Within transition-state theory on r2SCAN+rVV10, the reaction SiH3(NSi2H6) → SiH3(NSi2H6)* (between the inhibitors) at a full inhibitor layer of aniline (bound by aniline → C6H6N* + ½ H2; 2.7 per nm²) on bare W(110) slab (lateral cell area 1.48 nm², under 10 Pa of gas) (remark: not checked against measurements; from a constrained structure, not a true saddle; the inhibitors move aside, over an unknown barrier; the top may be a constrained point on the way into the layer; with estimated vibrations) is found to have a log10 of the net rate per site in s⁻¹ at 150 °C, for this reaction in the absence of competing ones of 2.7, a log10 of the net rate per site in s⁻¹ at 250 °C, for this reaction in the absence of competing ones of 2.2 and a log10 of the net rate per site in s⁻¹ at 350 °C, for this reaction in the absence of competing ones of 1.5.